First-principles data

Compound, System, Method, Remark, Result
gaseous SiF2I2, name: difluorodiiodosilane, G0W0@ωB97X-D3(BJ)//ωB97X-D3(BJ), -, "ionisation energy of occupied level 1, counted from the highest, degenerate levels grouped 10.3 eV; ionisation energy of occupied level 2, counted from the highest, degenerate levels grouped 10.5 eV; ionisation energy of occupied level 3, counted from the highest, degenerate levels grouped 11.0 eV; ionisation energy of occupied level 4, counted from the highest, degenerate levels grouped 11.2 eV; ionisation energy of occupied level 5, counted from the highest, degenerate levels grouped 12.2 eV; ionisation energy of occupied level 6, counted from the highest, degenerate levels grouped 14.2 eV"
gaseous SiF2Br, name: bromodifluorosilyl radical, G0W0@ωB97X-D3(BJ)//ωB97X-D3(BJ), not checked against measurements, "ionisation energy of occupied level 1, counted from the highest, degenerate levels grouped 10.0 eV; ionisation energy of occupied level 2, counted from the highest, degenerate levels grouped 11.8 eV; ionisation energy of occupied level 3, counted from the highest, degenerate levels grouped 12.1 eV; ionisation energy of occupied level 4, counted from the highest, degenerate levels grouped 14.1 eV; ionisation energy of occupied level 5, counted from the highest, degenerate levels grouped 14.7 eV; ionisation energy of occupied level 6, counted from the highest, degenerate levels grouped 16.1 eV"
gaseous AlCl2(NCO), name: dichloro(isocyanato)aluminium, G0W0@ωB97X-D3(BJ)//ωB97X-D3(BJ), -, "ionisation energy of occupied level 1, counted from the highest, degenerate levels grouped 11.8 eV"
gaseous BF2Cl, name: chlorodifluoroborane, G0W0@ωB97X-D3(BJ)//ωB97X-D3(BJ), -, "ionisation energy of occupied level 1, counted from the highest, degenerate levels grouped 13.0 eV; ionisation energy of occupied level 2, counted from the highest, degenerate levels grouped 13.3 eV; ionisation energy of occupied level 3, counted from the highest, degenerate levels grouped 15.3 eV; ionisation energy of occupied level 4, counted from the highest, degenerate levels grouped 16.5 eV; ionisation energy of occupied level 5, counted from the highest, degenerate levels grouped 18.2 eV; ionisation energy of occupied level 6, counted from the highest, degenerate levels grouped 18.4 eV"
gaseous Ga(tBu)3, name: tris(tert-butyl)gallium, G0W0@ωB97X-D3(BJ)//ωB97X-D3(BJ), -, "ionisation energy of occupied level 1, counted from the highest, degenerate levels grouped 8.3 eV"
gaseous CHClBr, name: bromochloromethyl radical, G0W0@ωB97X-D3(BJ)//ωB97X-D3(BJ), not checked against measurements, "ionisation energy of occupied level 1, counted from the highest, degenerate levels grouped 8.6 eV; ionisation energy of occupied level 2, counted from the highest, degenerate levels grouped 11.3 eV; ionisation energy of occupied level 3, counted from the highest, degenerate levels grouped 11.9 eV; ionisation energy of occupied level 4, counted from the highest, degenerate levels grouped 12.1 eV; ionisation energy of occupied level 5, counted from the highest, degenerate levels grouped 13.2 eV; ionisation energy of occupied level 6, counted from the highest, degenerate levels grouped 14.3 eV"
gaseous C2F5COF, name: pentafluoropropionyl fluoride, G0W0@ωB97X-D3(BJ)//ωB97X-D3(BJ), -, "ionisation energy of occupied level 1, counted from the highest, degenerate levels grouped 13.0 eV; ionisation energy of occupied level 2, counted from the highest, degenerate levels grouped 14.7 eV; ionisation energy of occupied level 3, counted from the highest, degenerate levels grouped 15.1 eV; ionisation energy of occupied level 4, counted from the highest, degenerate levels grouped 16.2 eV; ionisation energy of occupied level 5, counted from the highest, degenerate levels grouped 16.4 eV; ionisation energy of occupied level 6, counted from the highest, degenerate levels grouped 16.9 eV"
gaseous GeCl2(NMe2)2, name: dichlorobis(dimethylamino)germane, G0W0@ωB97X-D3(BJ)//ωB97X-D3(BJ), -, "ionisation energy of occupied level 1, counted from the highest, degenerate levels grouped 9.0 eV; ionisation energy of occupied level 2, counted from the highest, degenerate levels grouped 9.3 eV; ionisation energy of occupied level 3, counted from the highest, degenerate levels grouped 11.4 eV; ionisation energy of occupied level 4, counted from the highest, degenerate levels grouped 11.7 eV; ionisation energy of occupied level 5, counted from the highest, degenerate levels grouped 11.8 eV; ionisation energy of occupied level 6, counted from the highest, degenerate levels grouped 12.6 eV"
gaseous NbCl3, name: niobium trichloride, G0W0@ωB97X-D3(BJ)//ωB97X-D3(BJ), not checked against measurements, "ionisation energy of occupied level 1, counted from the highest, degenerate levels grouped 8.3 eV; ionisation energy of occupied level 2, counted from the highest, degenerate levels grouped 9.0 eV; ionisation energy of occupied level 3, counted from the highest, degenerate levels grouped 11.9 eV; ionisation energy of occupied level 4, counted from the highest, degenerate levels grouped 12.3 eV; ionisation energy of occupied level 5, counted from the highest, degenerate levels grouped 12.6 eV; ionisation energy of occupied level 6, counted from the highest, degenerate levels grouped 12.7 eV"
gaseous HOF, name: hypofluorous acid, G0W0@ωB97X-D3(BJ)//ωB97X-D3(BJ), -, "ionisation energy of occupied level 1, counted from the highest, degenerate levels grouped 12.9 eV; ionisation energy of occupied level 2, counted from the highest, degenerate levels grouped 14.9 eV; ionisation energy of occupied level 3, counted from the highest, degenerate levels grouped 17.4 eV; ionisation energy of occupied level 4, counted from the highest, degenerate levels grouped 18.0 eV; ionisation energy of occupied level 5, counted from the highest, degenerate levels grouped 20.0 eV"
gaseous MeCHO, name: acetaldehyde, G0W0@ωB97X-D3(BJ)//ωB97X-D3(BJ), -, "ionisation energy of occupied level 1, counted from the highest, degenerate levels grouped 10.4 eV; ionisation energy of occupied level 2, counted from the highest, degenerate levels grouped 13.5 eV; ionisation energy of occupied level 3, counted from the highest, degenerate levels grouped 14.6 eV; ionisation energy of occupied level 4, counted from the highest, degenerate levels grouped 15.6 eV; ionisation energy of occupied level 5, counted from the highest, degenerate levels grouped 15.8 eV; ionisation energy of occupied level 6, counted from the highest, degenerate levels grouped 16.8 eV"
gaseous Zr(NMe2)3(OSiH3), name: tris(dimethylamido)(siloxo)zirconium, G0W0@ωB97X-D3(BJ)//ωB97X-D3(BJ), not checked against measurements, "ionisation energy of occupied level 1, counted from the highest, degenerate levels grouped 8.3 eV; ionisation energy of occupied level 2, counted from the highest, degenerate levels grouped 10.7 eV; ionisation energy of occupied level 3, counted from the highest, degenerate levels grouped 10.8 eV; ionisation energy of occupied level 4, counted from the highest, degenerate levels grouped 11.3 eV; ionisation energy of occupied level 5, counted from the highest, degenerate levels grouped 12.9 eV; ionisation energy of occupied level 6, counted from the highest, degenerate levels grouped 13.1 eV"
gaseous Ru(NH3), name: ammineruthenium, G0W0@ωB97X-D3(BJ)//ωB97X-D3(BJ), not checked against measurements; a ground state's spin is unsure, "ionisation energy of occupied level 1, counted from the highest, degenerate levels grouped 5.2 eV; ionisation energy of occupied level 2, counted from the highest, degenerate levels grouped 7.1 eV; ionisation energy of occupied level 3, counted from the highest, degenerate levels grouped 8.7 eV; ionisation energy of occupied level 4, counted from the highest, degenerate levels grouped 9.5 eV; ionisation energy of occupied level 5, counted from the highest, degenerate levels grouped 12.7 eV; ionisation energy of occupied level 6, counted from the highest, degenerate levels grouped 13.2 eV"
gaseous GaCl(OH2), name: aquachlorogallium, G0W0@ωB97X-D3(BJ)//ωB97X-D3(BJ), -, "ionisation energy of occupied level 1, counted from the highest, degenerate levels grouped 9.3 eV"
gaseous GaMe2(SH), name: dimethyl(sulfanyl)gallium, G0W0@ωB97X-D3(BJ)//ωB97X-D3(BJ), -, "ionisation energy of occupied level 1, counted from the highest, degenerate levels grouped 9.7 eV"
gaseous RuOCl3, name: trichlorooxoruthenium, G0W0@ωB97X-D3(BJ)//ωB97X-D3(BJ), not checked against measurements, "ionisation energy of occupied level 1, counted from the highest, degenerate levels grouped 10.2 eV; ionisation energy of occupied level 2, counted from the highest, degenerate levels grouped 10.4 eV; ionisation energy of occupied level 3, counted from the highest, degenerate levels grouped 11.7 eV; ionisation energy of occupied level 4, counted from the highest, degenerate levels grouped 12.0 eV; ionisation energy of occupied level 5, counted from the highest, degenerate levels grouped 12.3 eV; ionisation energy of occupied level 6, counted from the highest, degenerate levels grouped 12.9 eV"